{"formula": "GaPtSr₂N", "sg": "P2₁/m, No. 11", "xc": "r2SCAN", "average interband ε₂ between 800 and 2500 nm": 17}